W5Nb in P-3m1, no. 164 | DFT (PBEsol) | elastic stiffness constant C33 471.1 GPa | elastic stiffness constant C44 153.6 GPa | direction-averaged ωp 7.498 eV | ab-plane unscreened plasma frequency 7.523 eV | Drude ħω_p (c-axis component) 7.448 eV | ρ × λ (directional average) 8.550 10⁻¹⁶ Ω m²
NbWS3Te in P3m1, no. 156 | HSE06+D3(BJ) | elastic stiffness constant C33 101.5 GPa | elastic stiffness constant C44 18.37 GPa | Poisson's ratio (Voigt–Reuss–Hill average) 0.237
Ba2SeTe in R-3m | DFT (r2SCAN) | elastic stiffness constant C33 52.84 GPa | elastic stiffness constant C44 27.49 GPa | Poisson's ratio (Voigt–Reuss–Hill average) 0.256 | polycrystalline longitudinal sound velocity 3.517 km/s | transverse sound velocity vt of the polycrystalline aggregate 2.015 km/s | elastic Debye temperature θD 194.6 K
Ru2SrSi2 in I4/mmm, no. 139 | DFT (PBEsol) | elastic stiffness constant C33 104.0 GPa | elastic stiffness constant C44 65.81 GPa | direction-averaged ωp 2.993 eV | ab-plane unscreened plasma frequency 3.132 eV | Drude ħω_p (c-axis component) 2.692 eV | ρ × λ (directional average) 23.14 10⁻¹⁶ Ω m²